Calculated properties

When a neutral vacant indium site (Va_In) in chalcopyrite AgInS2 (supercell size: 32 atoms, reference: pure elements) is calculated with SevenNet-0 (machine-learned potential), the defect formation energy is 3.88 eV.
When tin on the vanadium site (Sn_V) (site 2 of 2) in a sheet of V2MoO8 (sublattice concentration 1/6) is calculated with r²SCAN (remark: doubtful), the electron affinity is 7.10 eV.
When the (001) facet of rock-salt CsBr (film 10.8 angstroms in thickness) is calculated with LDA, the ionization potential is 5.68 eV. Measurements on CsBr (Pm-3m) find an ionisation energy of 7.29 eV (photoelectric threshold).
When Zr substituting for Sc (site 1 of 2) in ScMnO3 (P63cm) (1 in 6) is calculated with GGA-PBEsol, the density of states within about 0.4 eV of the Fermi level is 0.220 states/eV per atom, the spin polarisation near the Fermi level is 11.68 %, the net spin moment of the cell is 23.32 μB and the largest spin moment on one atom is 3.520 μB.